{"formula": "sapphire (alumina)", "case": "C_Al-Ca_Al, charge -1, spin 1/2, about C1 symmetry, nucleus: Ca with 6 O at 2.06 to 2.37 Å, part of the defect, 3.18 Å from the atom with the most spin", "xc": "DFT-HSE06", "⁴³Ca quadrupolar coupling constant C_Q [MHz]": -4.29, "quadrupolar asymmetry parameter η_Q": 0.23, "net spin within the atom's Voronoi cell [electrons]": 0.003, "PAW-sphere s spin population of the atom [electrons]": 0.001, "d contribution to the site's PAW-sphere spin magnetisation [electrons]": 0.003}